Computed values

Formula  Symmetry  Case  Functional  Remark  Result
Th3Sc  No. 221  -  DFT-LDA  -  highest Γ-point phonon frequency of the simulation cell 154.4 cm^-1
Ga4Se3S  No. 156  Zn substituting for Ga (Zn_Ga) (site 3 of 4), 1-in-16 doping, with -2.4% equibiaxial strain parallel to (0001)  PBE+rVV10L  doubtful  M_tot per cell 0.004 μ_B; highest spin magnetic moment among all atomic sites 0.000 μ_B
Li4Ga2AlInO8  No. 5  -  SevenNet-l3i5 (machine-learned potential)  -  Hill-averaged shear modulus GH 35.18 GPa; modulus of elasticity (Hill average) 91.63 GPa; highest Γ-point phonon frequency of the simulation cell 732.6 cm^-1; mixing enthalpy with respect to C2221 Li2GaAlO4 and C2221 Li2GaInO4 10.55 meV atom⁻¹
Al2Pd3  No. 139  -  DFT (PBE)  -  formation energy from the elements -0.83 eV atom⁻¹
cubic perovskite CsCaF3  Pm-3m  neutral Cs vacancy, 35-atom cell  DFT (PBEsol)  -  theoretical maximum gap around the Fermi energy 7.092 eV; theoretical E_LUMO − E_HOMO 0.000 eV
Ga2AlP3  No. 44  -  HSE06@PBE  -  theoretical Eg^dir 2.689 eV
HfWTi2O8  No. 35  -  HSE03  -  highest spin magnetic moment among all atomic sites 0.473 μ_B
HfZr  No. 187  Nb substituting for Zr (Nb_Zr), 1-in-18 doping, with +2% equibiaxial strain parallel to (0001)  DFT (PBE)  doubtful: it includes the strain energy of another functional's geometry  substitution energy E_sub 0.56 eV
In5GaAs6  No. 115  Sn substituting for Ga (Sn_Ga), 1 in every 4 substituted  r2SCAN meta-GGA  -  a-axis lattice constant 4.319 Å; c 17.99 Å; average distance from the dopant site to its 4 nearest neighbors 2.681 Å; volume change per atom 1.580 %
InGaAl3P2As3  Cm  -  DFT (PBE)  -  orientationally averaged effective hole mass (harmonic average) 0.204 m_0; mixing enthalpy with respect to Cm Ga2Al3P2As3 and Cm In2Al3P2As3 0.356 meV atom⁻¹
PtAu (11-20)  No. 187  film thickness 4.2 Å  DFT (PBEsol)  -  mean nearest-neighbor separation 2.646 Å; distance between the top and bottom atomic planes of the slab 2.800 Å; shortest interatomic distance d_min 2.502 Å
magnesium zirconate (MgZrO3)  No. 148  -  MACE-MPA-0 (machine-learned potential)  -  formation energy from the elements -3.21 eV atom⁻¹
Hg2Zn8SeS5Te4  R3m  -  Stillinger-Weber (force field)  doubtful: the cell and its end members may not have kept one structure  mixing enthalpy with respect to R3m HgZn4Se3Te2 and R3m HgZn4S3Te2 3.677 meV atom⁻¹
TiSn2Se6  No. 148  sheet, number of layers: 1  PBE+D3(BJ)  -  vacuum work function 5.87 eV
TiFe2C  No. 225  -  r2SCAN meta-GGA  -  mean atomic volume 9.5 Å^3/atom
TaSiAs (100)  No. 129  film thickness 10.4 Å  r2SCAN meta-GGA  -  surface energy per unit area 2.01 J m-2